Calculated properties

Compound; Space group; Functional; Result
orthorhombic AuNi2Ca6; Immm; DFT (r2SCAN); "Bader volume averaged over Ca sites 18.3 Å3; Bader volume averaged over Ni sites 34.7 Å3; Bader volume averaged over Au sites 53.3 Å3"
monoclinic ZnBiCl5; C2/c; r2SCAN+rVV10; "Bader volume averaged over Bi sites 20.4 Å3; Bader volume averaged over Zn sites 12.8 Å3; Bader volume averaged over Cl sites 33.3 Å3"
tetragonal Ga2InZn; P4/mmm; DFT (r2SCAN); "Bader volume averaged over Zn sites 15.6 Å3; Bader volume averaged over In sites 22.5 Å3; Bader volume averaged over Ga sites 19.3 Å3"
orthorhombic Cu11As3; Amm2; DFT (r2SCAN); "Bader volume averaged over Cu sites 11.4 Å3; Bader volume averaged over As sites 16.7 Å3"
tetragonal RuFeLaP2; I-4m2; DFT (r2SCAN); "Bader volume averaged over La sites 21.4 Å3; Bader volume averaged over Fe sites 11.4 Å3; Bader volume averaged over Ru sites 16.1 Å3; Bader volume averaged over P sites 18.0 Å3"
Li4RhH5; I4/mmm; DFT (r2SCAN); "Bader volume averaged over Li sites 3.4 Å3; Bader volume averaged over Rh sites 21.5 Å3; Bader volume averaged over H sites 9.5 Å3"
tetragonal Mg5YCa2; I4/mmm; DFT (r2SCAN); "Bader volume averaged over Ca sites 17.7 Å3; Bader volume averaged over Y sites 27.0 Å3; Bader volume averaged over Mg sites 32.1 Å3"
orthorhombic CuPtTa2; Pmm2; DFT (r2SCAN); "Bader volume averaged over Ta sites 15.4 Å3; Bader volume averaged over Pt sites 19.6 Å3; Bader volume averaged over Cu sites 12.8 Å3"